crystal & case & functional & remark & oxygen-17 quadrupolar coupling C_Q [MHz] \\
\hline
amorphous phase of InGaZnO$_4$ (270 K/ps quench) & O atom (bonded to 1 In and 2 Ga at 1.86 to 2.34 Å), quenched structure 5, no defects & LAK on r2SCAN geometries & such values missed their lab check; a learned potential made the glass & 4.36 \\